Computed values

methylated a-SiO2 (SiOCH model) with 2.8 Si-CH3 and 1.4 OH per nm², reaction MoOF4 → MoOF3* + F* (opening one of the surface's Si-O bonds), lateral cell area 1.45 nm², under 10 Pa of gas by transition-state theory on ωB97M-V//r²SCAN+rVV10 (remark: r2SCAN+rVV10 missed its lab check on sticking probabilities; a higher saddle may lie on the way; one patch of a glass that a learned potential made; the slab may have a lower form; with estimated vibrations) → log10 of the first-order rate constant for reaction of the adsorbed species, in s⁻¹, at 250 °C 2.3